First-principles data

When the C-Sc pair (C(O)–Sc(Zr)) in monoclinic ZrO2 in P21/c (q = 0, S = 1/2, 3-fold coordinated O site with a mean Zr–O distance of 2.09 Å, approximate C1 symmetry) is calculated with HSE06 (remark: this charge is never the stable one), the net spin on all the C atoms is 0.64 electrons, the net spin on all the O atoms is 0.23 electrons, the net spin on all the Sc atoms is 0.05 electrons and the net spin on all the Zr atoms is 0.08 electrons.